DFT results

Task: estimate the EAM (force field) result for Au2W5Ta [P-4m2, tetragonal].
Answer: speed of sound (shear waves, polycrystal) 2.508 km s⁻¹ and Debye temperature derived from elastic moduli 323.9 K

Q: What does PET-OMat-S (machine-learned potential) give for ordered Zr0.25Ti0.75V2N [I4mm, tetragonal]?
A: The speed of sound (shear waves, polycrystal) is 3.571 km s⁻¹ and the Debye temperature derived from elastic moduli is 517.8 K.

Q: What does MACE-MPA-0+D3(BJ) (machine-learned potential) give for Ga3In3P2As4 [C222, orthorhombic]?
A: The speed of sound (shear waves, polycrystal) is 2.345 km s⁻¹ and the Debye temperature derived from elastic moduli is 267.8 K.

Task: estimate the r2SCAN meta-GGA result for Zn3Ru6V2Nb [Immm, orthorhombic].
Answer: speed of sound (shear waves, polycrystal) 3.000 km s⁻¹ and Debye temperature derived from elastic moduli 419.1 K

Q: What does HSE06 hybrid DFT give for PbCa3Ge2O8 [C2, monoclinic]?
A: The speed of sound (shear waves, polycrystal) is 2.678 km s⁻¹ and the Debye temperature derived from elastic moduli is 365.9 K.

Task: estimate the MACE-MPA-0 (machine-learned potential) result for ordered Y3GaSe0.5S5.5 [Cm, monoclinic].
Answer: speed of sound (shear waves, polycrystal) 2.715 km s⁻¹ and Debye temperature derived from elastic moduli 315.6 K

Q: What does MACE-MPA-0 (machine-learned potential) give for Ag12CuZn2 [Immm, orthorhombic]?
A: The speed of sound (shear waves, polycrystal) is 1.513 km s⁻¹ and the Debye temperature derived from elastic moduli is 196.9 K.

Q: What does PET-MAD-S 1.6 (machine-learned potential) give for LaY5AsP5 [P1]?
A: The speed of sound (shear waves, polycrystal) is 3.467 km s⁻¹ and the Debye temperature derived from elastic moduli is 395.4 K.

Q: What does SevenNet-l3i5 (machine-learned potential) give for AgLiSb2O4 [Pm, monoclinic] (remark: doubtful: it relaxed to a cell whose proportions differ from the given one's by over 8%)?
A: The speed of sound (shear waves, polycrystal) is 1.340 km s⁻¹ and the Debye temperature derived from elastic moduli is 171.8 K.

Task: estimate the EAM (force field) result for PtPdTa8 [P-1, triclinic].
Answer: speed of sound (shear waves, polycrystal) 1.923 km s⁻¹ and Debye temperature derived from elastic moduli 246.4 K

Task: estimate the PET-OMat-S (machine-learned potential) result for Al4Ni8Ti2ScZr [I4/mmm, tetragonal].
Answer: speed of sound (shear waves, polycrystal) 2.965 km s⁻¹ and Debye temperature derived from elastic moduli 417.1 K

Task: estimate the PET-MAD-S 1.6 (machine-learned potential) result for Bi3Sn2Cd2Sb [C2, monoclinic].
Answer: speed of sound (shear waves, polycrystal) 1.520 km s⁻¹ and Debye temperature derived from elastic moduli 151.6 K

Q: What does rigid-ion Morse (force field) give for ordered Ba0.5Sr1.5SnO4 [Cm, monoclinic] (remark: doubtful)?
A: The speed of sound (shear waves, polycrystal) is 3.028 km s⁻¹ and the Debye temperature derived from elastic moduli is 404.1 K.

Task: estimate the PET-OMat-S (machine-learned potential) result for TiCrCo10 [P1].
Answer: speed of sound (shear waves, polycrystal) 3.041 km s⁻¹ and Debye temperature derived from elastic moduli 452.8 K

Task: estimate the r2SCAN meta-GGA result for ordered Cd0.75Hg0.25Se0.75S0.25 [Amm2, orthorhombic].
Answer: speed of sound (shear waves, polycrystal) 1.598 km s⁻¹ and Debye temperature derived from elastic moduli 176.2 K

Task: estimate the PET-MAD-S 1.6 (machine-learned potential) result for ordered Pd2Al0.5Ga0.5S3 [P1, triclinic].
Answer: speed of sound (shear waves, polycrystal) 2.384 km s⁻¹ and Debye temperature derived from elastic moduli 297.9 K

Q: What does PET-OMat-S (machine-learned potential) give for Zr5Ti3Cd4Au4 [Pm]?
A: The speed of sound (shear waves, polycrystal) is 2.011 km s⁻¹ and the Debye temperature derived from elastic moduli is 247.0 K.

Task: estimate the PET-MAD-S 1.6 (machine-learned potential) result for BaMgAuSiGe [C2221].
Answer: speed of sound (shear waves, polycrystal) 2.458 km s⁻¹ and Debye temperature derived from elastic moduli 286.5 K

Q: What does PET-OMat-S (machine-learned potential) give for Bi3Fe2SbF16 [Cm, monoclinic]?
A: The speed of sound (shear waves, polycrystal) is 1.967 km s⁻¹ and the Debye temperature derived from elastic moduli is 263.0 K.

Task: estimate the MACE-MPA-0 (machine-learned potential) result for Fe12Ga2SiGe [I4/mmm].
Answer: speed of sound (shear waves, polycrystal) 2.991 km s⁻¹ and Debye temperature derived from elastic moduli 436.7 K

Q: What does GGA-PBEsol give for HgZn2S3 [Cmc2_1, orthorhombic]?
A: The speed of sound (shear waves, polycrystal) is 2.189 km s⁻¹ and the Debye temperature derived from elastic moduli is 265.0 K.

Task: estimate the PET-OMat-S (machine-learned potential) result for Hf3ZrCo4Zn2 [C2].
Answer: speed of sound (shear waves, polycrystal) 1.961 km s⁻¹ and Debye temperature derived from elastic moduli 263.3 K

Task: estimate the PET-OMAD-S (machine-learned potential) result for Au4Ag2Li2Cd [C2/m].
Answer: speed of sound (shear waves, polycrystal) 1.557 km s⁻¹ and Debye temperature derived from elastic moduli 205.5 K

Task: estimate the r2SCAN meta-GGA result for ordered Sn0.25Si0.25Ge0.5Se2 [C2, monoclinic].
Answer: speed of sound (shear waves, polycrystal) 1.660 km s⁻¹ and Debye temperature derived from elastic moduli 178.5 K

Q: What does PET-OMat-S (machine-learned potential) give for ordered CuInTe0.5S1.5 [C2, monoclinic]?
A: The speed of sound (shear waves, polycrystal) is 2.126 km s⁻¹ and the Debye temperature derived from elastic moduli is 246.5 K.

Q: What does PET-MAD-S 1.6 (machine-learned potential) give for Cu2ZnGeTe2Se2 [Fmm2]?
A: The speed of sound (shear waves, polycrystal) is 2.111 km s⁻¹ and the Debye temperature derived from elastic moduli is 242.0 K.

Q: What does PET-MAD-S 1.6 (machine-learned potential) give for PbSrBaF6 [Imm2, orthorhombic]?
A: The speed of sound (shear waves, polycrystal) is 2.185 km s⁻¹ and the Debye temperature derived from elastic moduli is 279.5 K.

Task: estimate the MACE-MPA-0 (machine-learned potential) result for Mg2Hg3CdO6 [P1, triclinic].
Answer: speed of sound (shear waves, polycrystal) 1.758 km s⁻¹ and Debye temperature derived from elastic moduli 235.2 K

Task: estimate the SG4 result for SrCaPd2O6 [Amm2].
Answer: speed of sound (shear waves, polycrystal) 3.409 km s⁻¹ and Debye temperature derived from elastic moduli 500.2 K

Q: What does N12 give for Pb5SrTe6 [P-31m, trigonal]?
A: The speed of sound (shear waves, polycrystal) is 1.576 km s⁻¹ and the Debye temperature derived from elastic moduli is 159.9 K.

Q: What does EAM (force field) give for Al4CuAgNi [Pm, monoclinic] (remark: doubtful: it relaxed to a cell whose proportions differ from the given one's by over 8%)?
A: The speed of sound (shear waves, polycrystal) is 2.683 km s⁻¹ and the Debye temperature derived from elastic moduli is 361.4 K.

Q: What does r2SCAN meta-GGA give for ordered TaPtAl0.75In0.25 [P-43m, cubic]?
A: The speed of sound (shear waves, polycrystal) is 2.603 km s⁻¹ and the Debye temperature derived from elastic moduli is 325.9 K.